Within r²SCAN+rVV10, the etch step (*Ge)2(*SiH)GeF + HF(g) → (*Ge)2GeF2 + *SiH2 (HF breaking the Ge-Si dimer bond) on 2×1-reconstructed Si0.5Ge0.5(100) surface, one H per dimer atom (A = 1.22 nm² per surface cell) (remark: one random arrangement of the alloy) is found to have a germanium-fluorine distance in the transition-state geometry, for the bond that forms of 2.17 angstrom, a silicon-hydrogen distance in the transition-state geometry, for the bond that forms of 2.07 angstrom, a fluorine-hydrogen distance in the transition-state geometry, for the bond that breaks of 1.01 angstrom, a germanium-silicon distance in the transition-state geometry, for the bond that breaks of 3.15 angstrom and a lower bound on the imaginary frequency of the transition state of 216 cm⁻¹.
Within TASK on r²SCAN geometries, substitutional Ge_(1−x)In_x (Fd-3m, x = 3.12%, [In] = 1.4×10²¹ cm⁻³) (periodic arrangement of neutral dopant atoms, undoped bulk r2SCAN cell dimensions, without spin-orbit coupling, E_CBM evaluated at L) (remark: not checked against measurements) is found to have a no. of itinerant holes per dopant atom of 1.
gaseous AlMeBr2 (name: dibromo(methyl)aluminium) was studied in B2GP-PLYP-D3(BJ)//ωB97X-D3(BJ) (remark: not checked against measurements), where its adiabatic electron affinity equals 0.94 eV and its vertical detachment energy (VDE) of the anion equals 2.04 eV.
Within transition-state theory on PBEsol, a single Ru adatom on a single pseudomorphic layer of Ni on Cu(100) (remark: not checked against measurements; the adatom is metastable, as it's lower once it enters or rearranges the surface; the added element's arrangement is assumed; the prefactor is assumed, and may be tenfold off) is found to have a Γ_ex per path for adatom exchange with a surface atom at 25 °C of 46000 s⁻¹, a Γ_ex per path for adatom exchange with a surface atom at 100 °C of 1.8e+06 s⁻¹, a Γ_ex per path for adatom exchange with a surface atom at 250 °C of 1.2e+08 s⁻¹ and a Γ_ex per path for adatom exchange with a surface atom at 400 °C of 1.2e+09 s⁻¹.